An In atom (neighbours O at 2.08, 2.10, 2.13, 2.15 and 2.16 Å; nearest metal Zn at 2.94 Å; 4.05 Å from the defect) at interstitial H (charge 0; as H on metal; nearest metals Zn at 1.6 Å, In at 2.0 Å, Zn at 2.5 Å, Zn at 2.7 Å and Ga at 3.0 Å) in amorphous form of InGaZnO4 was studied in HSE06 on r2SCAN geometries (remark: a learned potential made the glass; the structure isn't a minimum in HSE06; this method's Ga and In couplings were 30 to 70% too small in two measured radicals; the isotropic part lacks core polarization; this form is never the stable one in HSE06), where its isotropic ¹¹⁵In hyperfine coupling equals -39.8 MHz, its principal ¹¹⁵In hyperfine value (smallest in size) equals -38.4 MHz, its principal ¹¹⁵In hyperfine value (middle in size) equals -40.1 MHz and its principal ¹¹⁵In hyperfine value (largest in size) equals -41.0 MHz.